Simulation summary

compound  symmetry  theory  remark  electron effective mass [electron masses]
CaBaTi2O6  Amm2  DFT (r2SCAN)  doubtful  0.79
Ca4GeSe5  I4  HISS+SOC  doubtful  0.39
NaGeP  P6$_{3}$mc, no. 186  AM05  -  0.27
SnGeSi$_{2}$O$_{8}$  Cmm2, no. 35  DFT (r2SCAN)  -  0.33
Pb$_{5}$S$_{4}$Te  R-3m, no. 166  DFT (PBEsol)  doubtful  0.12
ordered InTe0.25Se0.25S0.5  Cm  PBEsol+D3(BJ)  -  0.09
Ba4MgS5  R-3m  hybrid DFT (HSE06)  -  0.46
CdHg2S2Se  R3m  M06-SX  -  0.07
In2GaAl2As5  R3m  HISS  -  0.10
Pt4I3Br5  P1  r2SCAN+SOC  -  0.96
sodium lanthanum oxide (NaLaO$_{2}$)  R3m, no. 160  DFT (PBEsol)  -  0.47
aluminum orthoniobate (AlNbO$_{4}$)  I-4m2, no. 119  LAK  doubtful  0.63
PbHgS$_{2}$  P3m1, no. 156  DFT (r2SCAN)  -  0.17
LiMg2GaS4  I-42m  PBEsol+D3  -  0.28
Sr$_{4}$P$_{2}$ClBr  P2/m, no. 10  DFT (PBEsol)  doubtful  0.43
Sc$_{4}$GaN$_{5}$  Immm, no. 71  DFT (r2SCAN)  -  0.32
Li$_{2}$CuSbS$_{4}$  I-4, no. 82  DFT (r2SCAN)  -  0.40
SrPbSeO$_{6}$  P312, no. 149  optB86b-vdW  -  0.40
Ga$_{3}$Al$_{3}$B$_{2}$P$_{8}$  R3m, no. 160  PBEsol+D3(BJ)  doubtful  0.30
Lu$_{2}$TaBiO$_{8}$  C2, no. 5  DFT (PBEsol)  -  0.81
In3GaTeSeS2  Pm  DFT (r2SCAN)  -  0.37
Cs$_{2}$HfCl$_{2}$I$_{4}$  C2/m, no. 12  MS0  doubtful  1.74
barium hafnium sulfide (BaHfS$_{3}$)  C2/m, no. 12  hybrid DFT (HSE06)  -  0.37
AuVO$_{3}$  R-3, no. 148  DFT (r2SCAN)  -  2.59